{"formula": "AlN (aluminum nitride)", "case": "S_{N}-Mg_{Al}, charge +1, spin 1/2, about Cs symmetry, nucleus: Al with 4 N at 1.87 to 1.90 Å, 4.63 Å from the atom with the most spin, mean of 2 alike", "xc": "PBEsol on HSE06 geometries", "quadrupole coupling eQVzz/h of ²⁷Al [MHz]": -2.19, "net spin on the atom (in its Voronoi cell) [electrons]": 0.003}
{"formula": "theta-Al2O3", "sg": "C2/m", "case": "N_{O}-Ga_{Al}, charge 0, spin 1/2, on the Al site with 4 O at a mean 1.77 Å and the O site with 3 Al at a mean 1.79 Å, about C1 symmetry, nucleus: Al with 5 O at 1.88 to 2.02 Å and 1 N at 1.90 Å, 1.9 Å from the atom with the most spin", "xc": "PBEsol on HSE06 geometries", "quadrupole coupling eQVzz/h of ²⁷Al [MHz]": -7.79, "net spin on the atom (in its Voronoi cell) [electrons]": -0.001}